Calculated properties

r²SCAN+rVV10 with HSE06 band edges predicts that the hexagonal MoS2(0001)/orthorhombic SiSe2(100) heterojunction has a valence band offset ΔE_v (positive if lower in the substrate) of 0.61 eV and a conduction band offset ΔE_c (positive if lower in the substrate) of -0.60 eV.

r²SCAN+rVV10 with HSE06 band edges predicts that the hexagonal WN(0001)/hexagonal MgTe(11-20) interface (remark: this method failed a lab check: a barrier's change between two metals on one substrate) has a Schottky barrier height for electrons of 0.76 eV and a Schottky barrier height for holes of 2.35 eV.

r²SCAN+rVV10 predicts that cubic ZrMo2(111) grown on cubic Mg2Sn(111) has a closest atomic contact across the interface of 2.82 angstrom and an interfacial dipole shift of 1.36 eV.

r²SCAN+rVV10 predicts that Ir(001) on Sc2O3(110) (bixbyite structure) (remark: this method failed a lab check: a work of adhesion's change between two substrates) has an interfacial cleavage energy of 1.73 J m⁻², a work of adhesion W_ad (at most 2γ_metal) of 1.73 J m⁻² and a wetting angle of 121 deg.

r²SCAN+rVV10 with HSE06 band edges predicts that Tl(0001)/HfGeO4(001) has a Schottky barrier height for electrons of 1.38 eV.

r²SCAN+rVV10 with HSE06 band edges predicts that the ilmenite-type CaSnO3(10-14)/cubic MgAl2O4(110) heterojunction has a valence band offset ΔE_v (positive if lower in the substrate) of -0.36 eV and a conduction band offset ΔE_c (positive if lower in the substrate) of -2.82 eV.

dielectric-dependent PBE0 predicts that an a-Zr0.7P0.3O1.31N0.56/WSe2 monolayer stack (remark: a learned potential made the glass; this method failed its lab check) has a calculated energy gap of the insulator of 4.482 eV.

r²SCAN with HSE06 band edges gives In2AsP(001) with a ScNiGa2 overlayer (remark: this method failed its lab check) a Schottky barrier height for electrons of 0.02 eV and a Schottky barrier height for holes of 0.73 eV.

r²SCAN+rVV10 with HSE06 band edges gives the trigonal Mg4Ta2O9(0001)/cubic ZnTe(111)B heterojunction a valence band offset ΔE_v (positive if lower in the substrate) of -2.51 eV and a conduction band offset ΔE_c (positive if lower in the substrate) of 1.35 eV.

DFT (r2SCAN) gives α-Ga2O3(11-20) with a Ti5Ge3 overlayer a γ_int of -3.12 J m⁻².

r²SCAN+rVV10 with HSE06 band edges gives monolayer GaSe stacked on monolayer BiOI a conduction band offset ΔE_c (positive if lower in the bottom layer) of 1.441 eV.

r²SCAN+rVV10 predicts that PtTeSe on Bi2Te2Se has an interlayer binding energy of 15.06 meV Å⁻², a separation between the two sheets of 3.434 angstrom and a dipole-induced potential step at the interface of 0.153 eV.

r²SCAN+rVV10 with HSE06 band edges gives Mo(110)/PtS2 monolayer (remark: this method failed a lab check: a barrier's change between two contacts, against spectra) a Schottky barrier height for electrons of 1.252 eV and a Schottky barrier height for holes of 1.398 eV.

r²SCAN+rVV10 predicts that P4/mmm MnPt(001) on P4/nmm BiOCl(001) (remark: this method failed a lab check: work of separation) has a work of separation (WoS) of 0.58 J m⁻².

r²SCAN+rVV10 with HSE06 band edges gives Im-3m Ta(110) on R3m MoS2(0001) (remark: this method failed a lab check: a barrier's change between two metals on one substrate) a Schottky barrier height for electrons of 0.70 eV and a Schottky barrier height for holes of 0.71 eV.

DFT (r2SCAN) gives β-Ga2O3(001) with an ErS overlayer a γ_int of -2.80 J m⁻².